Computed values

formula; system; theory; remark; Ta 4f7/2 BE shift from the substrate signal [eV]
bare cubic TaN(100), distorted; "surface Ta atom (bonded to 5 N, and to O of the adsorbate; 0.6 Å below the adsorbate-free surface's top heavy atom) beside intact adsorbed H2O2, coverage 0.65 per nm²"; PBEsol ΔSCF on r2SCAN+rVV10 geometries; "its lab check passed, but had no case like this; the thin slab distorts; the surface is metastable, as it has a lower form; the slab is probably too thin, so it may be 0.4 eV off; at best metastable, as a reacted form is lower"; -0.18